PBEsol gives beta-quartz SiO₂ (biaxially strained by +3% in the (0001) plane) a strain energy per atom of 10.81 meV/atom and an average in-plane stress (σ_xx + σ_yy)/2 (tensile > 0) of 4.233 GPa. r2SCAN+D4 gives Cl1 Cu1 F1 H1 in R3m (biaxially strained by -1% in the (0001) plane) a strain energy per atom of 0.964 meV/atom and an average in-plane stress (σ_xx + σ_yy)/2 (tensile > 0) of -0.917 GPa. PET-OMat-S (machine-learned potential) predicts that ZrVC2 in P4/mmm (-1.5% biaxial strain in the (001) plane) has a strain energy per atom of 9.094 meV/atom and an average in-plane stress (σ_xx + σ_yy)/2 (tensile > 0) of -9.057 GPa. MACE-MPA-0 (machine-learned potential) predicts that ordered In₀.₅Al₁.₅O₃ in R3 (biaxially strained by +0.8% in the (0001) plane) has a strain energy per atom of 1.862 meV/atom and an average in-plane stress (σ_xx + σ_yy)/2 (tensile > 0) of 3.722 GPa. Buckingham (force field) gives rutile (TiO₂) (ε_[001] = +3%, uniaxial) a strain energy per atom of 9.976 meV/atom and a stress along the uniaxial loading direction (positive for tension) of 10.47 GPa. PET-OMAD-S (machine-learned potential) gives N2 Sn1 Zn1 in R3m (biaxially strained by +2% in the (0001) plane, cell otherwise fixed) a strain energy per atom of 11.13 meV/atom and an average in-plane stress (σ_xx + σ_yy)/2 (tensile > 0) of 6.368 GPa. PET-OMat-S (machine-learned potential) gives CuAu-ordered GaSb₀.₅As₀.₅ (biaxially strained by -1.6% in the (100) plane) a strain energy per atom of 4.956 meV/atom and an average in-plane stress (σ_xx + σ_yy)/2 (tensile > 0) of -1.866 GPa. PET-OMAD-S (machine-learned potential) predicts that 4H-SiC (biaxially strained by +0.8% in the (112̄0) plane) has a strain energy per atom of 2.134 meV/atom and an average in-plane stress (σ_xx + σ_yy)/2 (tensile > 0) of 4.087 GPa.